Calculated properties

Formula  Space group  Case  Theory  net spin moment [μB per atom]
orthorhombic EuY2Se4  Pnma  -  PBE+U  1.00
Mn2BiCl  P3m1  -  AM05  0.00
hexagonal TiNbCo6  P-6m2  -  revTPSS  0.00
tetragonal MnFe3Ni12  P4/mmm  -  r2SCAN  1.34
monoclinic TiHf2NbO8  C2/m  -  BLYP  0.08
hexagonal Ni2CoPd  P-6m2  -  PBE  0.84
CuIn2SnO6  P-6m2  -0.5% biaxial strain in the (0001) plane  r2SCAN  0.12
CuVSSe  Pmm2  -  PBE+U  0.50
cubic V2Ru2O7  Fd-3m  -  PBE+U  0.73
CoNiSi  F-43m  -  PBEsol  0.47
monoclinic MnFe5Sn2Ge2  Cm  ε_[100] = +2%, uniaxial  PBE+rVV10L  1.11
monoclinic Co2Ag3Al  P2/m  -  LDA  0.23